- orthorhombic Ce2U2B3C5 in Pmm2: MS-B86bl (remark: doubtful: it includes the strain energy of another functional's geometry) ΔH_mix relative to U4B3C5 (Pmm2) and Ce4B3C5 (Pmm2) 10.78 meV/atom